Computed values

Task: estimate the DFT-HSE06 result for a complex of interstitial C and substitutional Ti on the Si site in 4H-SiC (P63mc, hexagonal) (4H host, nearly Cs-symmetric S = 1/2 center at the silicon k site, net charge -1).
Answer: N↑ − N↓ summed over all C atoms 0.69 electrons, N↑ − N↓ summed over all Si atoms 0.18 electrons and N↑ − N↓ summed over all Ti atoms 0.12 electrons